Simulation summary

Within a mean-field microkinetic model on r²SCAN+rVV10//rev-vdW-DF2 (worse than guessing on published processes), thermal ALD of MoSi2 on Si-terminated hexagonal MoSi2(10-11) from MoF6, then SiH2I2 (doses: 10 Pa for 2 s then 100 Pa for 10 s, with 5 s purges) (remark: this model missed its lab check; some by-products' volatility is assumed; saturation is unsure, as dense layers rebuild the surface; self-limited growth, off the film's composition; the amount may depend on the film's assumed reach) is found to have a net Mo growth per cycle (400 °C) of 2.9 atoms/nm² and a net Si growth per cycle (400 °C) of 2.2 atoms/nm².